DFT results

gaseous SeH(iPr)⁺ (doublet, cation of: hydrido(isopropyl)selenium) was studied in ωB97X-D3(BJ), where its zero-point energy equals 2.772 eV.

Within ωB97X-D3(BJ), gaseous NHSiMe3 (name: trimethylsilylaminyl radical) is found to have a zero-point energy of 3.363 eV.

gaseous PbI4 (name: lead tetraiodide) was studied in ωB97X-D3(BJ), where its zero-point energy equals 0.064 eV, its lowest harmonic wavenumber equals 39 cm-1 and its highest harmonic wavenumber equals 209 cm-1.

gaseous Ge(SiH3)3⁻ (singlet, anion of: tris(silyl)germanium) was studied in ωB97X-D3(BJ), where its zero-point energy equals 2.021 eV.

gaseous Ni(CO)2(NCMe)⁺ (doublet, cation of: (acetonitrile)dicarbonylnickel) was studied in ωB97X-D3(BJ), where its zero-point energy equals 1.704 eV.

gaseous In(O2CH)3⁺ (doublet, rearranged, cation of: tris(formato)indium) was studied in ωB97X-D3(BJ), where its zero-point energy equals 1.907 eV.

Within ωB97X-D3(BJ), gaseous AsClBr (name: bromochloroarsenic) is found to have a zero-point energy of 0.055 eV.

Within ωB97X-D3(BJ), gaseous CuCl(py) (name: chloro(pyridine)copper) is found to have a zero-point energy of 2.532 eV.

Within ωB97X-D3(BJ), gaseous Ir(CO)2(NO)⁺ (doublet, cation of: dicarbonyl(nitrosyl)iridium) is found to have a zero-point energy of 0.653 eV, a lowest harmonic wavenumber of 46 cm-1 and a highest harmonic wavenumber of 2300 cm-1.

gaseous FeH2⁻ (quartet, anion of: iron dihydride) was studied in ωB97X-D3(BJ), where its zero-point energy equals 0.239 eV.

Within ωB97X-D3(BJ), gaseous PhOMe⁺ (doublet, cation of: anisole) is found to have a zero-point energy of 3.647 eV.

Within ωB97X-D3(BJ), gaseous AlMeI (name: iodo(methyl)aluminium) is found to have a zero-point energy of 0.984 eV, a lowest harmonic wavenumber of 64 cm-1 and a highest harmonic wavenumber of 3156 cm-1.

gaseous SbH2(NEtMe)⁺ (doublet, cation of: (ethylmethylamido)dihydridoantimony) was studied in ωB97X-D3(BJ) (remark: the ion is at best metastable), where its zero-point energy equals 3.372 eV.

Within ωB97X-D3(BJ), gaseous Mo(C6H6)⁺ (doublet, cation of: (benzene)molybdenum) is found to have a zero-point energy of 2.805 eV.

Within ωB97X-D3(BJ), gaseous InF2Br (name: bromodifluoroindium) is found to have a zero-point energy of 0.117 eV.

gaseous SiH2Et (name: ethyldihydridosilicon) was studied in ωB97X-D3(BJ), where its zero-point energy equals 2.205 eV.